| compound | space group | case | functional | mean outward shift of the defect site's first shell of neighbours [Å] | largest shift of a host atom [Å] |
|---|---|---|---|---|---|
| Ti3SnN | Cmcm | neutral Sn vacancy, 30-atom cell | r2SCAN meta-GGA | -0.037 | 0.171 |